Calculated properties

uncovered GaSb (110) crystal face, etch step CH3F(g) → CH3 (on 1 Sb) + F (on 1 Ga) (CH3F breaking its C-F bond), 1.58 nm² cell by r2SCAN+rVV10 → scissile F–C bond length in the transition structure 1.80 Å, lower-bound value of the transition structure's imaginary frequency 483 cm-1
clean amorphous Al₂O₃ surface, etch step CH2F2(g) → CH2F (on 1 Al and 1 O) + F (on 1 Al) (CH2F2 breaking its C-F bond), 1.11 nm² cell by r2SCAN+rVV10 (remark: one patch of a glass that a learned potential made) → scissile F–C bond length in the transition structure 2.16 Å, lower-bound value of the transition structure's imaginary frequency 318 cm-1